Relaxed structures from a DFT study of N on O's site in amorphous In-Ga-Zn oxide (In:Ga:Zn = 5:1:3)

They can include metastable forms and reference structures, such as a clean host or a free molecule. Learned potentials proposed many of the starting structures, and made any amorphous part.

A periodic cell (Ga8In40NO95Zn24, charge +1), relaxed in r2SCAN:
168
Lattice="13.0195 0 0 0 13.0195 0 0 0 13.0195" pbc="T T T"
In 1.336 1.421 0.104
O 0.551 8.385 0.164
In 12.764 6.326 0.258
O 6.963 8.009 0.322
O 9.575 2.395 0.449
In 2.737 8.565 0.358
In 8.98 7.439 0.459
O 11.056 7.374 0.547
Zn 6.647 12.334 0.473
N 8.573 12.421 0.478
O 12.285 0.628 0.639
O 5.245 0.699 0.568
In 7.915 3.862 0.7
In 5.561 6.523 0.732
In 3.627 12.201 0.652
O 5.74 4.311 0.836
Ga 6.043 9.536 0.846
In 11.627 2.81 0.9
O 2.477 10.573 0.925
Zn 9.083 10.721 1.177
In 11.857 9.253 1.336
O 0.647 2.898 1.381
Zn 9.167 0.875 1.54
O 4.626 8.584 1.473
In 1.94 4.521 1.606
O 2.153 0.395 1.78
O 9.553 9.093 1.933
O 6.973 10.72 1.921
O 0.285 5.823 2.206
Zn 0.223 12.743 2.167
O 3.338 2.812 2.299
Zn 4.597 1.207 2.416
O 12.914 10.886 2.496
O 8.813 6.377 2.608
O 2.166 8.322 2.588
O 11.062 3.738 2.685
O 7.996 3.874 2.719
Zn 1.928 10.288 2.747
O 5.706 6.275 2.835
In 4.868 4.238 2.9
O 3.178 5.609 2.879
O 4.587 12.327 2.96
Ga 1.923 2.01 3.339
In 4.033 7.666 3.349
O 11.957 8.519 3.346
O 8.924 0.741 3.362
Ga 9.62 4.657 3.383
Zn 0.654 7.459 3.367
O 5.742 2.311 3.502
O 0.343 1.021 3.626
In 9.994 7.833 3.623
In 6.006 11.01 3.74
Zn 7.314 6.105 3.783
In 12.535 4.699 3.893
O 1.336 3.674 4.014
In 7.754 2.243 4.087
O 10.764 5.917 4.298
O 5.347 9.153 4.294
Zn 9.203 12.196 4.343
In 12.348 10.385 4.48
O 2.466 10.775 4.469
Zn 3.257 12.436 4.499
O 3.082 1.307 4.759
O 0.689 6.303 4.936
O 9.166 3.626 4.955
O 4.414 4.267 5.042
In 2.487 5.188 5.013
O 10.374 10.92 5.014
O 7.344 11.995 5.003
Ga 12.821 0.683 5.311
O 3.83 7.015 5.386
In 4.845 2.28 5.54
O 9.099 8.022 5.504
O 10.981 0.779 5.564
O 7.033 5.682 5.618
O 0.527 9.181 5.63
O 0.057 11.95 5.787
O 11.825 4.009 5.932
O 6.895 2.323 6
Zn 10.443 2.541 5.962
Zn 5.158 5.744 6.198
Zn 10.791 5.772 6.214
In 4.905 8.735 6.256
Zn 0.444 7.499 6.457
In 1.733 10.614 6.525
O 0.645 1.759 6.575
In 7.887 4.041 6.718
O 3.223 12.217 6.677
Ga 7.182 11.907 6.848
O 1.656 4.548 6.939
Zn 7.945 7.051 6.859
In 10.856 12.136 6.865
Ga 0.18 3.495 7.034
In 10.24 8.832 6.99
O 6.066 10.451 7.116
In 2.441 0.988 7.249
O 11.622 7.193 7.287
O 4.035 2.245 7.444
O 9.275 5.471 7.419
O 3.416 9.523 7.424
O 6.183 7.634 7.49
O 11.504 10.245 7.504
O 9.354 2.611 7.617
O 6.304 0.231 7.735
O 8.87 11.872 7.667
Zn 4.432 11.278 7.898
O 4.462 5.412 7.962
Zn 7.704 1.599 8.147
O 1.262 7.539 8.244
O 8.744 8.378 8.4
O 12.022 12.819 8.448
O 12.239 3.24 8.629
O 6.903 3.485 8.633
In 2.174 5.604 8.638
Zn 6.859 9.319 8.633
O 1.411 10.636 8.745
In 10.337 4.147 8.759
In 4.793 3.537 8.907
O 1.758 0.691 9.234
In 12.363 7.147 9.316
In 2.772 8.774 9.317
In 12.345 10.894 9.272
In 5.36 6.771 9.41
Zn 5.744 0.248 9.599
In 12.622 1.375 9.587
Ga 8.693 11.857 9.611
O 2.82 3.901 9.779
O 7.41 6.333 9.822
O 5.12 8.859 9.761
O 4.34 11.816 9.775
O 7.984 0.586 9.882
O 0.417 5.525 9.936
O 10.48 6.122 9.938
Ga 8.961 7.296 9.906
O 7.239 10.785 9.901
O 3.269 6.789 10.025
O 10.332 11.244 10.242
O 4.893 1.83 10.376
O 12.143 8.951 10.35
In 2.23 11.779 10.389
O 9.362 3.646 10.526
In 2.757 1.954 10.602
In 7.36 4.404 10.563
O 5.296 4.835 10.775
Zn 5.485 10.473 10.796
O 11.105 1.192 10.996
O 2.427 9.638 11.222
O 0.151 11.555 11.183
In 9.097 1.669 11.346
O 0.7 2.281 11.251
Zn 0.289 4.167 11.251
Zn 10.409 9.593 11.29
In 3.258 5.183 11.537
O 9.155 8.222 11.463
Zn 10.213 5.097 11.664
Zn 0.49 9.605 11.663
O 2.663 0.147 11.964
O 7.245 2.759 12.024
In 11.385 12.421 12.074
O 9.198 12.703 12.215
O 3.217 3.082 12.439
In 5.203 2.549 12.457
O 11.771 4.478 12.54
O 1.42 5.21 12.644
O 8.53 5.485 12.601
O 5.412 10.91 12.715
O 3.725 6.702 12.888
O 10.954 10.534 12.981

A periodic cell (Ga8In40NO95Zn24, charge +1), relaxed in HSE06:
168
Lattice="13.0195 0 0 0 13.0195 0 0 0 13.0195" pbc="T T T"
In 1.382 1.464 0.098
O 0.58 8.371 0.155
In 12.763 6.322 0.269
O 6.965 7.983 0.341
In 2.737 8.487 0.42
In 3.599 12.161 0.432
O 9.571 2.407 0.461
In 8.99 7.438 0.465
O 11.073 7.394 0.522
Zn 6.645 12.294 0.489
N 8.577 12.421 0.489
O 5.209 0.645 0.563
O 12.3 0.647 0.634
In 7.898 3.863 0.692
In 5.567 6.504 0.749
O 5.72 4.294 0.836
Ga 6.03 9.51 0.845
In 11.624 2.811 0.905
O 2.581 10.5 0.898
Zn 9.109 10.714 1.162
In 11.871 9.254 1.324
O 0.631 2.914 1.358
Zn 9.155 0.88 1.55
O 4.647 8.525 1.49
O 2.21 0.284 1.618
In 1.9 4.519 1.63
O 9.541 9.075 1.927
O 6.936 10.705 1.917
Zn 0.303 12.746 2.117
O 0.28 5.843 2.216
Zn 4.543 1.139 2.419
O 3.269 2.766 2.351
O 12.927 10.89 2.446
O 8.832 6.388 2.635
O 2.196 8.324 2.619
O 11.08 3.766 2.684
O 7.996 3.908 2.702
Zn 1.971 10.313 2.707
O 5.687 6.236 2.843
In 4.823 4.211 2.888
O 3.162 5.586 2.872
O 4.672 12.374 3.202
O 11.96 8.541 3.326
O 8.887 0.786 3.369
Ga 9.632 4.674 3.376
Zn 0.653 7.487 3.379
In 4.055 7.648 3.366
Ga 1.938 2.085 3.51
O 5.707 2.325 3.471
O 0.447 0.985 3.632
In 10.004 7.856 3.63
Zn 7.309 6.05 3.762
In 6.073 10.997 3.779
In 12.519 4.75 3.909
In 7.718 2.289 4.055
O 1.3 3.725 4.075
O 10.768 5.94 4.309
O 5.285 9.189 4.319
In 12.403 10.427 4.438
Zn 9.249 12.258 4.357
O 2.24 10.898 4.45
Zn 3.29 12.421 4.578
O 3.072 1.341 4.868
O 9.155 3.642 4.934
O 0.698 6.333 4.948
O 4.383 4.274 5.038
In 2.48 5.221 5.043
O 10.437 10.964 4.966
O 7.422 11.931 5.031
Ga 12.817 0.69 5.296
O 3.836 7.013 5.387
O 10.983 0.796 5.542
In 4.852 2.31 5.546
O 9.135 8.04 5.514
O 7.039 5.667 5.617
O 0.469 9.205 5.666
O 0.002 11.973 5.828
Zn 10.434 2.557 5.939
O 11.819 4.025 5.933
O 6.882 2.359 5.96
Zn 5.165 5.738 6.196
Zn 10.782 5.776 6.225
In 4.898 8.732 6.274
O 0.642 1.782 6.546
Zn 0.436 7.519 6.481
In 1.68 10.634 6.536
In 7.892 4.034 6.714
O 3.193 12.217 6.683
Zn 7.948 7.052 6.833
In 10.886 12.129 6.841
Ga 7.215 11.893 6.863
Ga 0.167 3.505 7.034
O 1.639 4.566 6.962
In 10.254 8.803 7.027
O 6.066 10.454 7.111
In 2.443 1.02 7.209
O 11.625 7.179 7.322
O 9.27 5.456 7.425
O 3.389 9.52 7.409
O 4.053 2.24 7.457
O 6.18 7.622 7.467
O 11.451 10.248 7.546
O 9.353 2.625 7.603
O 6.354 0.241 7.725
O 8.898 11.887 7.671
Zn 4.418 11.26 7.87
O 4.476 5.403 7.965
Zn 7.745 1.595 8.182
O 1.266 7.529 8.266
O 8.739 8.346 8.406
O 11.977 12.832 8.468
O 12.218 3.239 8.622
O 6.902 3.478 8.628
Zn 6.87 9.314 8.624
In 2.162 5.599 8.664
O 1.351 10.658 8.698
In 10.321 4.141 8.764
In 4.795 3.539 8.909
O 1.741 0.724 9.181
In 12.363 7.138 9.338
In 2.78 8.756 9.299
In 12.303 10.907 9.287
In 5.365 6.757 9.399
Zn 5.701 0.252 9.545
In 12.605 1.381 9.587
Ga 8.708 11.862 9.604
O 5.129 8.837 9.729
O 4.329 11.809 9.739
O 2.829 3.909 9.794
O 8.03 0.592 9.898
O 10.473 6.107 9.94
O 7.397 6.316 9.852
Ga 8.95 7.275 9.92
O 7.243 10.797 9.875
O 0.416 5.526 9.954
O 3.284 6.777 10.021
O 10.322 11.239 10.274
In 2.194 11.784 10.292
O 4.884 1.826 10.369
O 12.147 8.938 10.354
O 9.347 3.636 10.527
In 7.347 4.376 10.548
In 2.746 1.953 10.563
O 5.294 4.81 10.769
Zn 5.487 10.464 10.755
O 11.114 1.189 11.013
O 2.429 9.684 11.135
O 0.711 2.281 11.239
O 0.136 11.548 11.172
Zn 0.298 4.169 11.278
Zn 10.421 9.579 11.305
In 9.115 1.662 11.364
In 3.273 5.168 11.543
O 9.155 8.21 11.468
Zn 0.527 9.594 11.637
Zn 10.207 5.085 11.668
O 2.638 0.142 11.848
O 7.235 2.754 12.033
In 11.398 12.425 12.091
O 9.213 12.72 12.258
In 5.2 2.506 12.447
O 3.221 3.037 12.434
O 11.774 4.487 12.551
O 8.55 5.483 12.637
O 1.439 5.218 12.666
O 5.417 10.874 12.689
O 3.752 6.692 12.871
O 10.956 10.537 12.996
